TiPt₂Cu intermetallic in #139
functional: r²SCAN
bulk elastic modulus: 227 GPa

Ca2MgPd2 in Immm, (001) surface
functional: r²SCAN
work function Φ: 2.40 eV